Computed values

VAgI4 (C2, No. 5); DFT (LDA) (remark: doubtful); hole effective mass (harmonic mean over directions): 1.902 m_e
C4Br4S3 (P-1); mTASK (remark: doubtful); hole effective mass (harmonic mean over directions): 4.724 m_e
Zn3Hg2MgSe6 (Pmm2, No. 25); DFT-PBEsol; hole effective mass (harmonic mean over directions): 0.133 m_e; median optical excitation energy: 4.256 eV
Mg7SnS6Se2 (P3m1, No. 156); DFT-r2SCAN; hole effective mass (harmonic mean over directions): 3.756 m_e
Mg2PtO4 (Cmmm); DFT (LDA); hole effective mass (harmonic mean over directions): 1.544 m_e
Na2UF8 (I4/mmm), +3.6% biaxial strain in the (001) plane; DFT-PBEsol; hole effective mass (harmonic mean over directions): 4.745 m_e; strain energy: 3.666 meV per atom; average in-plane stress (tensile positive): 1.025 GPa
HgPbSSe (Cm, No. 8); DFT-r2SCAN (remark: doubtful: the gap is so narrow that the bands may be inverted); hole effective mass (harmonic mean over directions): 0.349 m_e
Al3Ga4As7 (R3, No. 146), at p = 6 GPa; DFT-r2SCAN; hole effective mass (harmonic mean over directions): 0.213 m_e